First-principles data

hexafluoroacetylacetone (enol) adsorbed on amorphous SiO2 with 4.1 Si-CH3 per nm², coverage 0.69 per nm², reacted: C6H5O2F6 (with CH3 from the surface, on Si) / RPBE-D3//r²SCAN+rVV10 (remark: not checked against measurements; one small patch, and a learned potential made the glass; other products may be lower) / ΔE$_{ads}$, reactive, from the gas phase (exothermic < 0): -1.05 eV
a-HfO$_{2}$ (6.7 OH/nm²), reaction SiMe2(tBu)(NMe2) → SiMe2(tBu)* + NMe2* (with further changes of bonds; SiMe2(tBu)(NMe2) = (tert-butyl)(dimethylamino)dimethylsilane), surface cell area 1.19 nm² / r²SCAN+rVV10 (remark: one patch of a glass that a learned potential made) / Bader charge on the reacting Hf atom in the transition state: 2.71 e / Bader charge on the reacting O atom in the transition state: -1.41 e / Bader charge on the reacting Si atom in the transition state: 2.94 e / Bader charge on the reacting N atom in the transition state: -1.33 e
amorphous InGaZnO4 (cooled at 270 K/ps), Ga atom (bonded to 5 O; 3.59 Å from the defect) at interstitial H (charge -1; as H on metal; nearest metals Zn at 1.6 Å, In at 1.9 Å, Zn at 2.9 Å, In at 3.1 Å and Ga at 3.2 Å) / HSE06 on r²SCAN geometries (remark: such values missed their lab check; a learned potential made the glass; usually not the lowest form at this charge) / ⁷¹Ga quadrupole coupling constant (C_Q): -32.7 MHz
bare Mo(110) slab, reaction MoO2(acac)2 → MoO(acac)2* + O* (MoO2(acac)2 = bis(acetylacetonato)dioxomolybdenum) at a full inhibitor layer of acetic acid (bound by AcOH → C2H3O* + O* + ½ H2; 3.9 per nm²), surface cell area 1.54 nm² / r²SCAN+rVV10 (remark: not checked against measurements; other bonds change too) / reaction energy to the adsorbed products, relative to the separated reactants: -3.43 eV